Simulation summary

According to r2SCAN meta-GGA, Fe2GePt (space group P4/mmm) has a total DOS at the Fermi energy calculated with SOC of 0.57 per eV per atom. At the r2SCAN meta-GGA level, CSnV2 MAX phase (space group P63/mmc) shows a total DOS at the Fermi energy calculated with SOC of 0.56 per eV per atom. According to r2SCAN meta-GGA, AuNiSb2 (space group P-3m1) has a total DOS at the Fermi energy calculated with SOC of 0.41 per eV per atom. At the r2SCAN meta-GGA level, HfTiSb (space group P4/nmm) shows a total DOS at the Fermi energy calculated with SOC of 0.61 per eV per atom. According to r2SCAN meta-GGA, ordered Au2Ga0.5Al0.5 (space group P4/mmm) has a total DOS at the Fermi energy calculated with SOC of 0.26 per eV per atom. According to r2SCAN+U, Co3O8Te (space group R-3m) has a total DOS at the Fermi energy calculated with SOC of 0.05 per eV per atom. According to r2SCAN+rVV10, Sc5Te8 (space group C2/m) has a total DOS at the Fermi energy calculated with SOC of 0.23 per eV per atom. According to r2SCAN meta-GGA, Sn2SrZn2 (space group C2/m) has a total DOS at the Fermi energy calculated with SOC of 0.08 per eV per atom. According to r2SCAN+rVV10, Cl2I2Ru (space group Cmmm) has a total DOS at the Fermi energy calculated with SOC of 0.43 per eV per atom. At the r2SCAN meta-GGA level, Bi5Rh2O12 (space group C2/m) shows a total DOS at the Fermi energy calculated with SOC of 0.27 per eV per atom. According to r2SCAN+rVV10, FeSe5Ta2 (space group Cmcm) has a total DOS at the Fermi energy calculated with SOC of 0.09 per eV per atom. At the r2SCAN meta-GGA level, Ni3Ir2Zn (space group P-1) shows a total DOS at the Fermi energy calculated with SOC of 0.97 per eV per atom and a cohesive energy with SOC of 4.71 eV per atom. According to r2SCAN meta-GGA, ordered SrSn0.5Ge0.5 (space group P21/m) has a total DOS at the Fermi energy calculated with SOC of 0.33 per eV per atom. At the r2SCAN meta-GGA level, Ca2Pd4Sn3Zn (space group P-4m2) shows a total DOS at the Fermi energy calculated with SOC of 0.46 per eV per atom. At the r2SCAN meta-GGA level, HfPdPtSc (space group F-43m) shows a total DOS at the Fermi energy calculated with SOC of 0.73 per eV per atom. According to r2SCAN meta-GGA, WMn2B (space group Cmcm) has a total DOS at the Fermi energy calculated with SOC of 0.47 per eV per atom and a cohesive energy with SOC of 5.26 eV per atom. According to r2SCAN meta-GGA, Co2Ir3Pt2 (space group Cmmm) has a total DOS at the Fermi energy calculated with SOC of 0.91 per eV per atom and a cohesive energy with SOC of 5.53 eV per atom. According to r2SCAN meta-GGA, LaWC2 (space group Pnma) has a total DOS at the Fermi energy calculated with SOC of 0.29 per eV per atom and a cohesive energy with SOC of 6.86 eV per atom. At the r2SCAN+rVV10 level, Ag3Te2S (space group Cmcm) shows a total DOS at the Fermi energy calculated with SOC of 0.29 per eV per atom. According to r2SCAN meta-GGA, NiPt2Zn3Zr3 (space group P-62m) has a total DOS at the Fermi energy calculated with SOC of 0.57 per eV per atom and a cohesive energy with SOC of 4.76 eV per atom. According to r2SCAN meta-GGA, CuIrSn4 (space group I41/amd) has a total DOS at the Fermi energy calculated with SOC of 0.28 per eV per atom. According to r2SCAN meta-GGA, BiRhTe (space group P21/c) has a total DOS at the Fermi energy calculated with SOC of 0.24 per eV per atom. At the r2SCAN+rVV10 level, TeY2Zn (space group R-3m) shows a total DOS at the Fermi energy calculated with SOC of 0.63 per eV per atom. According to r2SCAN meta-GGA, GeHfPt2 (space group Cmcm) has a total DOS at the Fermi energy calculated with SOC of 0.41 per eV per atom. According to r2SCAN+rVV10, In2Pa2S5 (space group Cmce) has a total DOS at the Fermi energy calculated with SOC of 0.44 per eV per atom. At the r2SCAN+rVV10 level, Br5LiPuRb2 (space group Cmc21) shows a total DOS at the Fermi energy calculated with SOC of 0.06 per eV per atom. According to r2SCAN meta-GGA, Ga12SnY4 (space group Im-3m) has a total DOS at the Fermi energy calculated with SOC of 0.45 per eV per atom. At the r2SCAN+rVV10 level, Cr4GaTe8 (space group F-43m) shows a total DOS at the Fermi energy calculated with SOC of 0.31 per eV per atom. At the r2SCAN meta-GGA level, AuCa3In3Sn2 (space group P-62m) shows a total DOS at the Fermi energy calculated with SOC of 0.19 per eV per atom. At the r2SCAN meta-GGA level, PrNi2Sb2 (space group P4/nmm) shows a total DOS at the Fermi energy calculated with SOC of 0.41 per eV per atom. According to r2SCAN+rVV10, K3La2PaS6 (space group C2/m) has a total DOS at the Fermi energy calculated with SOC of 0.56 per eV per atom. According to r2SCAN+rVV10, CsPdNpSe3 (space group Cmcm) has a total DOS at the Fermi energy calculated with SOC of 0.42 per eV per atom.